Computed values

crystal	case	theory	result
entrance complex for the RuF4 + CH3F abstraction channel of the gas-phase RuF5 + CH3 reaction	quintet	ωB97X-D3(BJ)	Ru-F distance (bond that the reaction breaks) 1.84 Å; Ru-F Mayer bond order (bond that the reaction breaks) 0.86; C-F distance (bond that the reaction forms) 2.86 Å; C-F Mayer bond order (bond that the reaction forms) 0.00
gas-phase ligand exchange between RuF5 and BCl3 to form RuClF4 and BCl2F	-	ωB97X-D3(BJ)	Ru-F distance (reacting bond in the first reactant) 1.83 Å; Ru-F Mayer bond order (reacting bond in the first reactant) 0.89; Hirshfeld charge on the Ru in the first reactant 1.02 e; B-Cl distance (reacting bond in the second reactant) 1.74 Å; B-Cl Mayer bond order (reacting bond in the second reactant) 1.33; Hirshfeld charge on the B in the second reactant 0.16 e